Calculated properties

| Compound | Case | Method | Remark | Result |
|---|---|---|---|---|
| α-quartz germanium oxide | Ni-for-Ge substitution, in the growth that favours it most, with chemical potentials relative to the elements of -1.58 eV for Ni and -3.08 eV for Ge | r2SCAN with HSE06 band edges | not checked against measurements | ΔE_f(q = +3) with the Fermi energy at the VBM -0.73 eV; ΔE_f(q = +1) with the Fermi energy at the VBM 2.09 eV; ΔE_f(q = 0) with the Fermi energy at the VBM 3.33 eV; ΔE_f(q = -1) with the Fermi energy at the VBM 5.96 eV; ΔE_f(q = -2) with the Fermi energy at the VBM 10.99 eV; formation energy (E_F = E_g/2) 3.21 eV |
| clean Ru(0001) | band of the skeletal bend at Ru bonded to C and 9 Ru (mixed with the skeletal bend at CH2 bonded to C and three Ru; antisymmetric Ru-C stretch of CH2 bonded to C and three Ru; 2 modes per cell) at the reacting site after the step ZnEt* → Zn* + Et* (earlier: ZnEt2 dissociates at its bond to Et), 1.0 nm² cell | r2SCAN+rVV10 | such values missed their lab check in r2SCAN+rVV10; the product may have lower forms | intensity-weighted harmonic frequency ΣI_iω_i/ΣI_i 322 1/cm; harmonic frequency ω of the deuterated analog (D for H) 275 1/cm |
| gaseous Zn(SMe) | name: (methanethiolato)zinc | binary-encounter-Bethe (BEB) theory on G0W0 levels//ωB97X-D3(BJ) | this method missed its lab check | maximum total electron ionization cross section σ_max 11.0 Å² |
| oxygen vacancy in amorphous mixed In–Ti oxide, metal ratio In:Ti = 5:1 | mean over sites | HSE06 (relaxed in HSE06) | a learned potential made the glass; probably too shallow; leaves out levels buried in the valence band, so may be too shallow; some of its traps are shallow in r2SCAN, and may ionise in a larger cell | occupied Kohn–Sham defect level relative to the CBM, q = 0 -1.25 eV |